First-principles data

compound; symmetry; functional; mean electron effective mass [electron masses]
C5H7N3S; P2_1/c; r²SCAN+rVV10; 3.30
tantalum dioxide; P2_1/c; r²SCAN; 0.53
Rb3Ca2F7 (rubidium calcium fluoride); I4/mmm; r²SCAN; 0.57
CH5ClNO3PZn; P2_1/c; r²SCAN+rVV10; 0.68
Hf3ZrO8; P-1; r²SCAN; 1.70
Sr4GeTeI2; P2/m; r²SCAN+rVV10; 0.38
LaYO2CN2; P3m1; r²SCAN; 1.70
BeB2C2; Pmmn; r²SCAN; 0.20
SrYb2O4 (strontium ytterbium oxide); Pnma; r²SCAN; 28.00
AgGa5S8 (silver gallium sulfide); P-42m; r²SCAN; 0.27
Tl2RbClF2; P2_1/m; r²SCAN+rVV10; 0.85
MgTlTeI; P3m1; r²SCAN+rVV10; 0.43